First-principles data

With PET-MAD-S 1.6 (machine-learned potential), we obtain for Ba₄Sr₄Si₃Ge [#215] a formation energy from the elements of -0.50 eV per atom.
Calculations on Ca₃EuBi₂Sb₄ [#8] with HSE06 hybrid DFT (remark: doubtful: it includes the strain energy of another functional's geometry) yield a formation energy from the elements of -0.78 eV per atom.
With MACE-MPA-0 (machine-learned potential), we obtain for Rb₄IrO₄ [#87] (remark: not the ground state) a formation energy from the elements of -1.28 eV per atom.
Calculations on Cs₂Rb₂TeSe [#74] with r²SCAN+D3(BJ) (remark: doubtful: it includes the strain energy of another functional's geometry) yield a formation energy from the elements of -1.25 eV per atom.
Calculations on SrMgAu5 [I-4m2] with vdW-DF-cx (remark: doubtful: it includes the strain energy of another functional's geometry) yield a formation energy from the elements of -0.54 eV per atom.
With rMS-RPBEl, we obtain for IrN₂ [#14] (remark: doubtful: it includes the strain energy of another functional's geometry) a formation energy from the elements of 0.68 eV per atom.
Calculations on TaAu₂Cu [#99] with HSE06 hybrid DFT (remark: doubtful: it includes the strain energy of another functional's geometry) yield a formation energy from the elements of 0.02 eV per atom.
Calculations on Pb₂Sn₄S₃Se₃ [#164] with DFT (PBEsol) yield a formation energy from the elements of -0.49 eV per atom.